First-principles data

Q: What does MACE-MPA-0 (machine-learned potential) give for Al1 Ga2 Li3 O6 (C2/m, no. 12)?
A: The formation energy per atom is -2.35 eV/atom.

Q: What does GGA-PBE give for ordered ZnSn0.5Si0.5N2 (Pc, no. 7)?
A: The formation energy per atom is -0.28 eV/atom.

Task: estimate the SevenNet-0 (machine-learned potential) result for C3 Hf2 Ta1 (I4/mmm, no. 139).
Answer: formation energy per atom -0.91 eV/atom

Q: What does r²SCAN give for a free-standing 2D crystal of ordered W0.5Mo0.5Te2 (Pmmn, no. 59) (1 ML) (remark: doubtful: it includes the strain energy of another functional's geometry)?
A: The formation energy per atom is -0.18 eV/atom.

Q: What does r²SCAN+D3(BJ) give for Bi2Sb2Se3Te3 (Pm) (remark: doubtful: it includes the strain energy of another functional's geometry)?
A: The formation energy per atom is -0.27 eV/atom.

Task: estimate the SevenNet-0 (machine-learned potential) result for B2 MgSc (Pm-3m).
Answer: formation energy per atom -0.06 eV/atom

Task: estimate the PET-OMAD-S (machine-learned potential) result for ordered Sn0.5Ge0.5Se0.5S0.5 (Amm2, no. 38).
Answer: formation energy per atom -0.31 eV/atom

Q: What does PBE+D3(BJ) give for a free-standing 2D crystal of Au1 Ga1 S2 (R3m, no. 160) (1 ML)?
A: The formation energy per atom is -0.21 eV/atom.

Q: What does WC give for Ba1 Hf1 O9 Sr2 Ti2 (P-3m1, no. 164) (remark: doubtful: it includes the strain energy of another functional's geometry)?
A: The formation energy per atom is -3.27 eV/atom.

Q: What does GGA-PBEsol give for ordered Ga0.5Al0.5P0.5Sb0.5 (R3m, no. 160) (remark: doubtful: it includes the strain energy of another functional's geometry)?
A: The formation energy per atom is -0.25 eV/atom.

Task: estimate the DFT-LDA result for Co1 Ni1 O6 Zr2 (R3, no. 146) (remark: doubtful: it includes the strain energy of another functional's geometry).
Answer: formation energy per atom -2.47 eV/atom

Q: What does GGA-PBE give for Co3 Mn3 Si2 (R-3m, no. 166)?
A: The formation energy per atom is -0.26 eV/atom.